{"compound": "orthorhombic Y4Ge2C", "space_group": "Cmce", "method": "DFT-r2SCAN", "band centre from the Fermi level (filled shells, C 2p) [eV]": -2.19}
{"compound": "C17H9F4N", "space_group": "P-1", "method": "r2SCAN+rVV10", "electrons per atom (filled shells, C 2p)": 2.6, "band centre from the valence band top (filled shells, C 2p) [eV]": -4.87, "electrons per atom (filled shells, H 1s)": 0.7, "band centre from the valence band top (filled shells, H 1s) [eV]": -5.65, "electrons per atom (filled shells, N 2p)": 3.6, "band centre from the valence band top (filled shells, N 2p) [eV]": -4.40}